monolayer PbGeSSe in the SnS structure (Ge, Se above, Pb, S below), relaxed from a polar initial structure
functional: r2SCAN+rVV10
remark: not checked against measurements
Pb–Se distance at Pb with 5 neighbours: 2.76 Å
distance from 5-fold coordinated lead to the nearest sulfur atom: 2.81 Å
longest Pb-S distance for 5-coordinate Pb: 3.14 Å
Ge–S distance at Ge with 5 neighbours: 2.39 Å
distance from 5-fold coordinated germanium to the nearest selenium atom: 2.65 Å
longest Ge-Se distance for 5-coordinate Ge: 3.30 Å